DFT results

- Ti2AlS4 [Fd-3m], at 9 GPa: SevenNet-l3i5 (machine-learned potential) average volume per atom 17 Å³ per atom
- Sr2HfTiO6 [Amm2]: MACE-MPA-0 (machine-learned potential) incompressibility 134 GPa
- TaNb2AsO10 [Pm]: PBE (remark: doubtful: it relaxed to a cell whose proportions differ from the given one's by over 8%) average volume per atom 16 Å³ per atom
- ordered Hf0.5Zr0.5NbO4 [Pmm2]: PBEsol average volume per atom 11 Å³ per atom